Computed values

| Formula | System | Theory | Remark | EB(Hf 4f7/2) (adsorbate-free surface E_vac = 0, calibrated to one experimental line) [eV] |
|---|---|---|---|---|
| (001)-oriented monoclinic HfO2 after surface hydroxylation (7.6 × 10¹⁴ OH/cm² in bridging sites) | surface Hf atom (bonded to 6 O, and to O of the adsorbate; 1.0 Å below the adsorbate-free surface's top heavy atom) beside the adsorbed product of the step O-H* + O-MoO2Cl* → (O)2MoO2* + HCl (earlier: MoO2Cl2 binds at O-H and loses Cl as HCl), coverage 0.95 per nm² | PBEsol ΔSCF on r²SCAN+rVV10 geometries | its lab check passed, but had no case like this; its calibration, in a metal, may not carry over; the product may have lower forms; less sure for a transition metal in a compound | 20.99 |